Calculated properties

crystal	space group	case	functional	remark	specific surface energy [J/m2]	experimental value
BeSrAsH(112̄0) surface	P3m1, trigonal	slab thickness = 5.9 Å	DFT (r2SCAN)	-	0.8	-
PtRh₂(0001) surface	P3̄m1, trigonal	slab thickness = 13.2 Å	hybrid DFT (HSE06)	doubtful: it includes the strain energy of another functional's geometry	2.5	-
CoCu5Al4	C2/m	(010) surface, 7.9 Å film	DFT (PBEsol)	-	1.6	-
Al₃PdCo₂(110) surface	P4/mmm, tetragonal	slab thickness = 7.9 Å	r²SCAN+rVV10	-	2.2	-
ZnAg₂Sc(110) surface	P4mm, tetragonal	slab thickness = 4.7 Å	DFT (PBEsol)	-	1.1	-
AuKCl₂(112̄0) surface	P6₃/mmc, hexagonal	slab thickness = 5.0 Å	DFT (PBEsol)	-	0.1	-
PdSr₃Ba₂(010) surface	Immm, orthorhombic	slab thickness = 11.9 Å	DFT (PBEsol)	-	0.4	-
ZnCuNiRh(110) surface	F4̄3m, cubic	slab thickness = 6.1 Å	DFT (PBEsol)	-	2.0	-
Na₆OTe₂(101̄0) surface	P3̄m1, trigonal	slab thickness = 17.6 Å	r²SCAN+D4	-	0.5	-
Zr₆C₂N(001) surface	P4₂/mnm, tetragonal	slab thickness = 10.0 Å	HISS	doubtful: it includes the strain energy of another functional's geometry	2.8	-
AlZr₂C(112̄0) surface	R3̄m, rhombohedral	slab thickness = 4.9 Å	hybrid DFT (HSE06)	doubtful: it includes the strain energy of another functional's geometry	2.3	-
marcasite-type platinum dibismuthide(010) surface	-	slab thickness = 10.2 Å	DFT (r2SCAN)	-	0.7	-
Pd₄La₂P₃(100) surface	I4̄m2, tetragonal	slab thickness = 4.2 Å	DFT (PBEsol)	-	1.5	-
lithium zinc germanate (Li₂ZnGeO₄)	Pmn2₁, orthorhombic	(010) face, slab thickness = 11.0 Å	rigid-ion Morse (force field)	-	0.6	-
Sc4IrCoNi2	R-3m	(11-20) surface, 4.4 Å film	MACE-MPA-0 (machine-learned potential)	-	1.2	-
KFrI₂(101̄0) surface	R3̄m, rhombohedral	slab thickness = 9.0 Å	hybrid DFT (HSE06)	-	0.2	-
Al₂Cs₂P₂S(010) surface	C2/m, monoclinic	slab thickness = 5.9 Å	WC	doubtful: it includes the strain energy of another functional's geometry	0.5	-
AlPd₈Fe₂(100) surface	C2/m, monoclinic	slab thickness = 6.6 Å	DFT (PBEsol)	-	2.1	-
Sn₃CuBa(100) surface	I4mm, tetragonal	slab thickness = 9.8 Å	HSE12	doubtful: it includes the strain energy of another functional's geometry	0.5	-
AlCoTi(101̄0) surface	P6₃/mmc, hexagonal	slab thickness = 10.8 Å	SG4	doubtful: it includes the strain energy of another functional's geometry	2.6	-
IrCo2NiGa4	R-3m	(10-10) surface, 5.9 Å film	DFT (PBEsol)	-	1.8	-
Zn₂Ag₂La(100) surface	I4/mmm, tetragonal	slab thickness = 4.3 Å	MACE-MPA-0 (machine-learned potential)	-	0.8	-
NpS	Fm-3m	(001) surface, 10.8 Å film	PBEsol+D4	-	1.6	-
PdZrSc₂(110) surface	P4/mmm, tetragonal	slab thickness = 9.3 Å	SevenNet-0 (machine-learned potential)	-	1.0	-
Ga₃NiMg₂(010) surface	Cmcm, orthorhombic	slab thickness = 8.5 Å	DFT (r2SCAN)	-	1.2	-
Mg₃Ba(0001) surface	P6₃/mmc, hexagonal	slab thickness = 8.1 Å	SCAN+rVV10	doubtful: it includes the strain energy of another functional's geometry	0.6	-
iron (Fe)	R3̄m, rhombohedral	(0001) face, slab thickness = 13.5 Å	AM05	doubtful: it includes the strain energy of another functional's geometry	3.3	Fe (δ, Im-3m): mean surface energy 2.08 J/m² (at the melting point)
Sn₂Al₃ZnCa₃(101̄0) surface	P6̄2m, hexagonal	slab thickness = 18.8 Å	r²SCAN+SOC	doubtful: it includes the strain energy of another functional's geometry	0.8	-
CrMn₂GeN(100) surface	I4/mcm, tetragonal	slab thickness = 5.2 Å	hybrid DFT (HSE06)	doubtful: it includes the strain energy of another functional's geometry	0.8	-
Cs3Rb2CuSb2	R-3m	(11-20) surface, 12.5 Å film	hybrid DFT (HSE06)	-	0.2	-
Al₂B₂P₃As(112̄0) surface	P3m1, trigonal	slab thickness = 7.0 Å	PET-MAD-S 1.6 (machine-learned potential)	-	0.5	-
BiPdCa(110) surface	F4̄3m, cubic	slab thickness = 9.5 Å	PET-OMat-S (machine-learned potential)	-	0.6	-